Zn5MgTe6 (P3m1), (10-10)-plane biaxial strain: +1.6%, cell clamped out of plane by DFT-HSE06 → calculated band gap 2.06 eV
Sr2Au4ZnAgAl4 (C2/m), at 1 GPa by DFT-HSE06 → calculated band gap 0.00 eV
rock-salt indium phosphide (Fm-3m), -2.25% uniaxial deformation along [111] by DFT-PBEsol → calculated band gap 0.00 eV [experimental value: unstrained InP (phase not stated): band gap = 1.42 eV (at low temperature)]
ZnCa3 (P-6m2) by DFT-HSE06 → calculated band gap 0.00 eV